Simulation summary

beta-Ga2O3 [C2/m], C on O's site next to Ge on Ga's site, charge 0, at a 3-fold site of O and a 4-fold site of Ga, C1 symmetry by PBEsol at r2SCAN's lattice => bond length C-Ge (at the defect) 1.833 Å